Simulation summary

Task: estimate the r²SCAN+rVV10 result for the reaction O-SnMe3* + H2O → O-SnMe2(OH)* + CH4 (co-reactant's ligand exchange; following O-H* + SnMe4 → O-SnMe3* + CH4; the grafted Sn is bonded to one O of the surface) on α-cristobalite SiO2(101) with 4.9 single silanols per nm² (1.63 nm² cell).
Answer: E_HOMO − E_vac of the slab after the reaction step with any gaseous product removed -7.26 eV, E_LUMO − E_vac of the slab after reaction, with any gaseous byproduct removed -1.25 eV and outward dipole moment change Δμ per cell after the reaction step, relative to the surface before it, excluding any gas-phase product 0.13 e Å